Computed values

aminated monoclinic HfO2(001), with 3.8 bridging NH2 and 3.8 bridging OH per nm², then modified (added HCl: 1.9 per nm²), recoil ejection of Cl from the surface, kick along the outward normal to the Cl atom, which has 2 Cl-Hf bonds to the surface and lies 0.96 Å below the highest atom, 1.06 nm² cell at 0 K, one trajectory after a recoil of 6.975 eV | r2SCAN molecular dynamics | gain in potential energy (at 65.68 fs): 2.62 eV | gain in potential energy (at 77.68 fs): 2.97 eV | gain in potential energy (at 89.68 fs): 3.31 eV | gain in potential energy (at 101.68 fs): 3.62 eV
pristine Cu(111), one impact of a neutral 50 eV Ar atom, target at 0 K, bombarded at 75° to the normal, line of incidence 1.76 and 1.16 Å from two Cu atoms in the top surface plane, depth zero at the highest host atom, negative on the vacuum side | r2SCAN molecular dynamics (remark: one trajectory, not a mean) | gain in potential energy (at 26 fs): 0.08 eV | gain in potential energy (at 30.1 fs): 0.16 eV | gain in potential energy (at 59.8 fs): 2.07 eV | gain in potential energy (at 67.6 fs): 3.90 eV | gain in potential energy (at 85.8 fs): 1.61 eV | gain in potential energy (at 115.8 fs): 1.02 eV
(111) face of silicon with every top atom singly terminated by hydrogen and a subsequent HF loading of 0.9 nm⁻², recoil ejection of H from the surface, single trajectory, H bonded to 1 surface Si atom and 0.69 Å lower than the highest atom, given 3.647 eV of kinetic energy along the outward normal, 1.15 nm² supercell, T = 0 K | r2SCAN molecular dynamics | gain in potential energy (at 2.15 fs): 1.07 eV | gain in potential energy (at 4.97 fs): 2.44 eV | gain in potential energy (at 9.24 fs): 3.08 eV | gain in potential energy (at 15.44 fs): 3.34 eV | gain in potential energy (at 23.7 fs): 3.44 eV | gain in potential energy (at 34.2 fs): 3.48 eV
pristine Mo(100), recoil ejection of Mo from the surface, recoil atom: outermost Mo, Mo–Mo bonds to surface: 9, direction: outward normal, recoil energy: 6.766 eV, cell area: 0.79 nm², temperature: 0 K, trajectories: 1 | r2SCAN molecular dynamics | gain in potential energy (at 15.36 fs): 1.15 eV | gain in potential energy (at 32.39 fs): 2.43 eV | gain in potential energy (at 48.56 fs): 3.36 eV | gain in potential energy (at 71.17 fs): 4.29 eV | gain in potential energy (at 98.31 fs): 5.05 eV | gain in potential energy (at 125.39 fs): 5.50 eV